Compound, Symmetry, System, Functional, net magnetic moment μ [μB per atom]
Cs2RhF4Cl2, I4/mmm, "(100) surface, 10.4 Å film", r²SCAN, 0.11